Computed values

Within HSE06@PBE, a neutral Mo vacancy defect in a sheet of molybdenum disulfide (supercell size: 36 atoms) is found to have a calculated gap between the highest occupied and lowest unoccupied levels of 0.893 eV.
Within DFT-PBEsol, Al$_2$NP (R3m, No. 160) is found to have a calculated gap between the highest occupied and lowest unoccupied levels of 0.000 eV and a calculated maximum gap around the Fermi energy of 0.289 eV.
A neutral Si vacancy defect (site 1 of 8) in GeSi$_2$ (P3m1, No. 156) (supercell size: 48 atoms) was studied in DFT-r2SCAN, where its calculated gap between the highest occupied and lowest unoccupied levels equals 0.000 eV.
Within DFT-PBEsol, a neutral S-on-Se antisite (site 1 of 4) in Hf3TiS4Se4 (P3m1) (48-atom cell) is found to have a calculated gap between the highest occupied and lowest unoccupied levels of 0.080 eV.
Within DFT-PBE, Sb substituting for Si (site 5 of 6) in Si3CGe2 (P3m1) (16.7% Sb) is found to have a calculated gap between the highest occupied and lowest unoccupied levels of 0.000 eV.
Within revTPSS, Ta on the Sn site (site 3 of 3) in SnSiGe$_2$ (P3m1, No. 156) (1 in every 9 substituted) is found to have a calculated gap between the highest occupied and lowest unoccupied levels of 0.000 eV.
Within HSE06@PBE, In on the Pb site (5-fold site) in Pb$_2$SO$_5$ (C2/m, No. 12) (dopant: In, 12.5%) is found to have a calculated gap between the highest occupied and lowest unoccupied levels of 1.653 eV, a net μ$_{spin}$ per cell of 1 Bohr magnetons and a maximum spin magnetic moment on a single atom of 0.282 Bohr magnetons.
Nb on the Hf site (next to 1 S and 5 Se) in a sheet of Hf$_2$ZrS$_2$Se$_4$ (1 in every 6 substituted) was studied in DFT-HSE06, where its calculated gap between the highest occupied and lowest unoccupied levels equals 0.743 eV.
A neutral Te vacancy defect (next to 3 Mo) in MoWS$_2$Te$_2$ (P3m1, No. 156) (supercell size: 24 atoms) was studied in r2SCANh (remark: doubtful: the step to a band edge, which was taken from another method's bands, may not hold here), where its calculated gap between the highest occupied and lowest unoccupied levels equals 0.000 eV.
S on the Sb site in hexagonal lithium zinc antimonide (P6$_3$mc, No. 186) (dopant: S, 25%) was studied in DFT-PBEsol, where its calculated gap between the highest occupied and lowest unoccupied levels equals 0.000 eV.
Ge$_2$BiSb$_3$Te$_8$ (P1, No. 1) was studied in AM05, where its calculated gap between the highest occupied and lowest unoccupied levels equals 0.000 eV.
Within DFT-PBEsol, Ga$_5$BAs$_6$ (P3m1, No. 156) is found to have a calculated gap between the highest occupied and lowest unoccupied levels of 0.000 eV.